reaction Rh(cyclo[CCH2CH2CHCHCH2CH2CH])(Cp)* → Rh(Cp)* + cyclo[CCH2CH2CHCHCH2CH2CH]* on Rh(211) / rev-vdW-DF2 (remark: this method puts whole depositions too far uphill) / reaction energy (each species adsorbed separately): -0.21 eV
Cl-covered Ge(001)-2×1, neutral Ga atom on Ge's site, 1.28 nm² cell / r²SCAN+rVV10 / mean length of the Ga atom's bonds to the host (in the top atomic layer): 2.50 Å / mean length of the Ga atom's bonds to the host (in the second atomic layer): 2.45 Å / mean length of the Ga atom's bonds to the host (in the third atomic layer (between the dimer rows)): 2.45 Å / mean length of the Ga atom's bonds to the host (in the third atomic layer (under a dimer row)): 2.43 Å / mean length of the Ga atom's bonds to the host (in the fourth atomic layer (between the dimer rows)): 2.45 Å / mean length of the Ga atom's bonds to the host (in the fourth atomic layer (under a dimer row)): 2.42 Å
one Cu adatom on free-standing monolayer 1T-PtSe2 with one Pt vacancy / HSE06+rVV10 on r²SCAN+rVV10 geometries (remark: the same calculation in r2SCAN+rVV10 missed its lab check; a much deeper state that heals the lattice may be missing; a lower state that displaces an atom of the sheet isn't counted) / binding energy (at its deepest site, against the free atom, positive if bound): 3.12 eV / energy relative to an adatom on the pristine sheet (at its deepest site): -1.40 eV
CH3N* dissociation to CH2N* and H* on Mo/Si-terminated t-MoSi2(110) / RPBE//rev-vdW-DF2 / activation barrier from the adsorbed reactant: 0.90 eV
trisilylamine adsorbed on bare MgO(100), coverage 0.71 per nm², reacted: 2 of its Si on 1 O, its N on 1 Mg, 3 of its H on 1 Mg, rearranged, and in the adsorbate 1 Si-H bond opened and 1 Si-H bond formed / r²SCAN+rVV10 (remark: not checked against measurements; other products may be lower) / reactive adsorption energy from the gas (negative if exothermic): -1.52 eV
SiCl2CH3 adsorbed on the Si-terminated CoSi2(111) surface / optB88-vdW//rev-vdW-DF2 (remark: the same calculation in rev-vdW-DF2 missed its lab check) / formation energy (against CH4(g), SiH4(g), HCl(g) and H2(g)): -2.53 eV
gaseous ZnMe2(SMe2), name: (dimethyl sulfide)dimethylzinc / B2GP-PLYP-D3(BJ)//ωB97X-D3(BJ) (remark: not checked against measurements) / adiabatic ionization energy: 7.65 eV
gas-phase dissociative ionization e⁻ + FeCpH(CO) → FeCpH + CO⁺ + 2 e⁻ / ωB97M-V//ωB97X-D3(BJ) (remark: not checked against measurements) / thermochemical threshold energy at 0 K: 14.91 eV
F⁻ formation from gaseous BF(NH3) by electron-induced ion-pair dissociation, leaving B(NH3)⁺ / ωB97M-V//ωB97X-D3(BJ) (remark: not checked against measurements) / thermochemical threshold energy at 0 K: 9.82 eV
a-HfO2 (6.7 OH/nm²), reaction O-H* + MoO2Cl2 → O-MoOCl2(OH)*, at a gas pressure of 10 Pa, in a 1.19 nm² simulation cell / transition-state theory on optB88-vdW//r²SCAN+rVV10 (remark: r2SCAN+rVV10 missed its lab check on sticking probabilities; a higher saddle may lie on the way; one patch of a glass that a learned potential made; the product can fall back, so it assumes a further step that takes 1 s; with estimated vibrations) / log10 of the net rate per site in s⁻¹, ignoring competing reactions (150 °C): -2.3 / log10 of the net rate per site in s⁻¹, ignoring competing reactions (250 °C): -1.8 / log10 of the net rate per site in s⁻¹, ignoring competing reactions (350 °C): -2.7 / log10 of the net rate per site in s⁻¹, ignoring competing reactions (450 °C): -4.2
reaction Ti(CH3NCH2)(N(CH3)2)3* → Ti(N(CH3)2)3* + CH3NCH2* on Si-terminated C54-TiSi2(111) / RPBE//rev-vdW-DF2 (remark: this method puts whole depositions too far uphill) / reaction energy (each species adsorbed separately): -0.48 eV
the Ni vacancy on Si-terminated fluorite NiSi2(111), ideal cut, lowest-energy termination / r2SCAN (remark: this method missed its lab check on pure metals' adatoms; which defect holds an off-stoichiometry is unsure; a lower path may exist; a lower form of the defect may exist; this ideal face wouldn't be stable in equilibrium) / activation energy of diffusion, formation plus migration (stoichiometric crystal at 300 °C): 2.54 eV
amorphous In-Ga-Zn oxide (In:Ga:Zn = 3:2:1), O atom (neighbours Ga at 1.83 Å (which has 4 O), In at 2.12 Å (4 O), In at 2.18 Å (6 O); 4.22 Å from the defect) at an O vacancy holding one H (charge 0; as H on metal; the missing O was bonded to 1 In, 1 Ga and 1 Zn; nearest metals Zn at 1.9 Å, Ga at 1.9 Å, In at 2.2 Å, Ga at 3.3 Å and Ga at 3.8 Å) / HSE06 on r²SCAN geometries (remark: not checked against measurements; a learned potential made the glass; this form is never the stable one in HSE06) / isotropic ¹⁷O hyperfine coupling: -84.0 MHz / principal ¹⁷O hyperfine value (smallest in size): -69.0 MHz / principal ¹⁷O hyperfine value (middle in size): -69.0 MHz / principal ¹⁷O hyperfine value (largest in size): -114 MHz
Mo-substitutional Ti in freestanding ML 2H-MoTe2 / r²SCAN+rVV10 (remark: such values missed their lab check) / transition level above valence band (+1/0): -0.12 eV / transition level below conduction band (+1/0): 1.29 eV / transition level relative to the vacuum level (+1/0): -5.19 eV / transition level above valence band (0/-1): 0.49 eV / transition level below conduction band (0/-1): 0.69 eV / transition level relative to the vacuum level (0/-1): -4.59 eV
Al(C2H5)(CH3) adsorbed on the Al-terminated Al3Ti(110) surface / RPBE//rev-vdW-DF2 (remark: the same calculation in rev-vdW-DF2 missed its lab check; some starts fell apart, so it may be short-lived) / formation energy (against Al(s), CH4(g) and H2(g)): 2.00 eV
one Nb atom on free-standing pristine graphene, at the transition state for passing through / r²SCAN+rVV10 / distance from the sheet's mid-plane: 0.54 Å / Bader charge of Nb: 1.73 e / shortest Nb-C distance: 1.96 Å / deformation energy of the sheet: 13.46 eV
reduced-density amorphous InGaZnO4 (ρ = 5.24 g cm⁻³), In atom (neighbours O at 2.03, 2.05, 2.08, 2.11 and 2.54 Å; nearest metal Zn at 3.05 Å; 3.33 Å from the defect) at an O vacancy (charge +1; the missing O was bonded to 3 In and 1 Zn; nearest metals In at 1.6 Å, In at 2.0 Å, In at 2.8 Å, Zn at 2.8 Å and Zn at 3.3 Å) / LAK on r²SCAN geometries (remark: a learned potential made the glass; this form is never the stable one in HSE06) / net s spin on the atom (in its PAW sphere): 0.001 electrons / net p spin on the atom (in its PAW sphere): 0.001 electrons / net d spin on the atom (in its PAW sphere): 0.001 electrons
gaseous TeCl(NMe2), name: chloro(dimethylamido)tellurium / ωB97M-V//ωB97X-D3(BJ) / Te 5p share of the extra electron's orbital in the relaxed anion: 67 % / N 2p share of the extra electron's orbital in the relaxed anion: 18 % / Cl 3p share of the extra electron's orbital in the relaxed anion: 9 % / root-mean-square radius of the extra electron's orbital in the relaxed anion: 2.0 Å
pair of neutral Ca and Co atoms in vacuum, lowest-energy state found, ratio of the interatomic potential to the unscreened nuclear repulsion / scalar-relativistic r²SCAN (remark: not checked against measurements; r2SCAN's free Co atom has a configuration that isn't the lowest in CCSD(T)) / screening function (0.8 Å apart): 0.0167 / screening function (0.9 Å apart): 0.0111 / screening function (1 Å apart): 0.00739 / screening function (1.1 Å apart): 0.00483 / screening function (1.2 Å apart): 0.00302 / screening function (1.3 Å apart): 0.00178
bare Ru(0001) slab, reaction Hf(NEtMe)4 → C12H31HfN4* + H* (by C-H scission; Hf(NEtMe)4 = tetrakis(ethylmethylamido)hafnium) at a full inhibitor layer of pyridine (bound by pyridine → pyridine*; 2.5 per nm²), at a gas pressure of 10 Pa, in a 1.57 nm² simulation cell / transition-state theory on r²SCAN+rVV10 (remark: not checked against measurements; the inhibitors move aside, over an unknown barrier; with estimated vibrations) / Arrhenius activation energy of the reaction from the adsorbed state (250 °C): 0.13 eV / log10 of the prefactor of the reaction from the adsorbed state in s⁻¹ (250 °C): 9.7 / log10 of the rate constant of the reaction from the adsorbed state in s⁻¹ (250 °C): 8.5 / log10 of the reverse rate constant in s⁻¹ (250 °C): 8.8 / log10 of the reaction probability per collision (250 °C): -10.1
RbAu5 (space group P6/mmm), r2SCAN structure / r2SCAN / ballistic conductance per area (across the (0001) plane): 0.449 ×10¹⁵ S/m² / ballistic conductance per area (across the (10-10) plane): 0.339 ×10¹⁵ S/m² / ballistic conductance per area (across the (11-20) plane): 0.343 ×10¹⁵ S/m² / ballistic conductance per area (across the (10-11) plane): 0.434 ×10¹⁵ S/m²
chlorine substituting for oxygen in amorphous indium gallium oxide with In:Ga = 1:1, charge -1, as a chloride ion, with two electrons trapped near it, with Cl bonded to In at 2.41 Å, In at 2.56 Å, In at 2.85 Å / r2SCAN (remark: a learned potential made the glass; the ion has left its site, so it's more like an interstitial near a neutral vacancy) / highest harmonic wavenumber of the defect's atoms, with the host held: 314 cm-1 / Bader charge of that Cl: -0.64 e
β-Si3N4(0001) with 6.0 OH and 6.0 NH per nm², carrying the product of O-H* + Ru(EtCp)2 → O-Ru(EtCp)* + EtCpH, reaction Ru(EtCp)* + H2 → RuH* + EtCpH, 1.50 nm² supercell / r²SCAN+rVV10 (remark: not checked against measurements; the slab has a lower form) / reaction energy (from the separated reactants to the adsorbed products): 0.09 eV / reaction energy (from the separated reactants to the separated products, with the surface annealed): 3.21 eV
CH2OH* → CH2* + OH* on N/Ti-terminated TiN(100) / harmonic transition-state theory on optB88-vdW//rev-vdW-DF2 (remark: the same calculation in rev-vdW-DF2 missed its lab check on barriers) / log10 of the forward rate constant in s⁻¹ (200 °C): 6.8 / log10 of the forward rate constant in s⁻¹ (300 °C): 8.0 / log10 of the forward rate constant in s⁻¹ (400 °C): 8.8 / log10 of the backward rate constant in s⁻¹ (300 °C, per site at unit coverages): 4.7
amorphous InGaZnO_x (In/Ga/Zn molar ratio 1/3/2), Zn atom (bonded to 4 O; 3.82 Å from the defect) at an O vacancy (charge +2; the missing O was bonded to 1 In, 1 Ga and 1 Zn; nearest metals Zn at 2.4 Å, In at 2.9 Å, Ga at 3.2 Å, Ga at 3.3 Å and Ga at 3.4 Å) / LAK on r²SCAN geometries (remark: such values missed their lab check; a learned potential made the glass) / quadrupole coupling C_Q of ⁶⁷Zn: 25.0 MHz
amorphous ternary oxide containing indium and gallium in a mole ratio of 3 to 1, O atom (bonded to 3 In and 1 Ga at 1.85 to 2.22 Å), defect-free, melt-quenched sample 3 / r²SCAN with semicore states (remark: such values missed their lab check; a learned potential made the glass) / quadrupole coupling C_Q of ¹⁷O: 1.89 MHz
reaction SiN(CH3)2* → N(CH3)2* + Si* on Ru/Si-terminated CsCl-type RuSi(110) / RPBE//rev-vdW-DF2 / activation barrier from the adsorbed reactant: 1.55 eV
product complex of the gas-phase reaction Al(CH3CH(CH3)O)(CH3)2 + HOSiH2OSiH2OH → Al(OSiH2OSiH2OH)(CH3)2 + CH3CH(CH3)OH, singlet; second reactant: a molecular model of a pair of neighbouring silanols; surface modeled: silica / ωB97X-D3(BJ) / entropy at 298 K and 1 bar relative to the separated reactants: -220.1 J/(mol K) / total Hirshfeld charge on the first reactant's atoms: 0.12 e
amorphous In-Ga-Zn oxide (In:Ga:Zn = 1:3:6), O atom (bonded to 2 In, 1 Ga and 1 Zn; 3.40 Å from the defect) at an O vacancy holding one H (charge -1; as H on metal; the missing O was bonded to 1 In, 1 Ga and 1 Zn; nearest metals Ga at 2.1 Å, Zn at 2.3 Å, Zn at 3.1 Å, In at 3.4 Å and Zn at 3.5 Å) / r2SCAN (remark: not checked against measurements; a learned potential made the glass; it may ionize in a larger cell; metals trap two of the electrons, and in HSE06 such forms are almost never as stable as charge +1; without the cell's charged background, about 0.2 eV higher per unit of positive charge; with the core hole its sign may differ) / initial-state O 1s binding-energy shift (relative to its element's mean in the defect-free film): 0.06 eV / initial-state O 1s binding-energy shift (relative to the same atom without the defect): 0.00 eV
(Ca, Ti)-codoped w-GaN with Ca on 16.7% and Ti on 16.7% of cation sites, stress-free, Ga32Ca8Ti8N48 SQS supercell, one configuration / HSE06 (remark: not checked against measurements) / lattice constant a: 3.305 Å / lattice constant c: 5.254 Å
polar orthorhombic (Pca21) HfO2 with Nb on 6.25% of the cation sites and N on 3.12% of the anion sites, stress-free, Hf30Nb2O62N2 SQS supercell, one configuration / LDA (remark: not checked against measurements) / mean optical permittivity: 5.40
amorphous Al2O3 with 7.2 OH per nm², reaction [CH3O3S]* + Mo(CO)6 → [CH3O3S]Mo(CO)5* + CO at a full inhibitor layer of methanesulfonic acid (bound by MeSO3H + OH* → CH3SO3* + H2O; 3.6 per nm²), less one molecule per cell,, 1.11 nm² cell / r²SCAN+rVV10 (remark: one patch of a glass that a learned potential made; the slab has a lower form) / Bader charge of the reacting O atom at the transition state: -1.41 e / Bader charge of the reacting Mo atom at the transition state: 1.46 e / Bader charge of the reacting C atom at the transition state: 1.17 e